Calculated properties

DSH run on BSe [R-3m] finished: calculated direct band gap = 4.227 eV
GGA-PBEsol run on Zn2CdS2Se [No. 36] finished: mean electronic dielectric constant ε∞ = 6.557, directionally averaged long-wavelength refractive index = 2.561
GGA-PBEsol run on Ba3Y [No. 187] finished: bulk resistivity × MFP, c direction = 44.93 10⁻¹⁶ Ω m²
PET-OMat-S (machine-learned potential) run on Ir5RhSi4 [No. 12], +3.6% (001) biaxial strain, out-of-plane dimension fixed finished: total energy per atom referenced to zero strain = 61.44 meV/atom, average in-plane stress (σxx + σyy)/2 (tensile > 0) = 17.35 GPa